Calculated properties

r²SCAN with a full core hole predicts that a random O atom in non-crystalline InGaZnO4 (defect-free) (remark: such values missed their lab check; a learned potential made the glass) has a mean O K-edge onset energy of the 3 sites coordinated by 2 In and 2 Zn (at a cross section of 0.25 Mb, 1 eV broadening, aligned to the experimental ZnO peak) of 531.76 eV, a mean O K-edge onset energy of the 3 sites coordinated by 3 In and 1 Ga (at a cross section of 0.25 Mb, 1 eV broadening, aligned to the experimental ZnO peak) of 532.17 eV, a mean O K-edge onset energy of the 5 sites coordinated by 3 In and 1 Zn (at a cross section of 0.25 Mb, 1 eV broadening, aligned to the experimental ZnO peak) of 531.77 eV, a mean O K-edge onset energy of the 5 sites coordinated by 1 In and 2 Ga (at a cross section of 0.25 Mb, 1 eV broadening, aligned to the experimental ZnO peak) of 532.36 eV, an O K-edge XAS onset energy averaged over the 3 sites coordinated by 1 In, 2 Ga and 1 Zn (at a cross section of 0.25 Mb, broadened by 1 eV, aligned to the experimental ZnO peak) of 532.73 eV and an O K-edge XAS onset energy averaged over the 11 sites coordinated by 1 In, 1 Ga and 1 Zn (at a cross section of 0.25 Mb, broadened by 1 eV, aligned to the experimental ZnO peak) of 531.85 eV.

HSE06//r²SCAN+rVV10 gives initially bare rutile TiO2(110), after adsorbing 7.8 HCl per nm² (1.15 nm² cell) (remark: a rebuilt layer, which a real surface needn't reach; sensitive to the slab's thickness) a valence band maximum of the slab's upper half relative to vacuum of -8.82 eV and a LUMO level of the upper half of the slab relative to vacuum of -6.03 eV.

scalar-relativistic r²SCAN gives an isolated neutral Na–Mn atom pair (lowest electronic state found) a highest occupied orbital eigenvalue εH at 0.45 Å of -5.69 eV, a highest occupied orbital eigenvalue εH at 0.5 Å of -5.53 eV, a highest occupied orbital eigenvalue εH at 0.6 Å of -5.29 eV, a highest occupied orbital eigenvalue εH at 0.7 Å of -5.07 eV, a highest occupied orbital eigenvalue εH at 0.8 Å of -5.00 eV and a highest occupied orbital eigenvalue εH at 0.9 Å of -3.64 eV.

ωB97M-V//ωB97X-D3(BJ) gives the gas-phase dissociation Mo(MeCp)(CO)⁻ → Mo(MeCp)⁻ + CO (remark: not checked against measurements; a ground state's spin is unsure) a ΔE of dissociation at 0 K of 1.84 eV.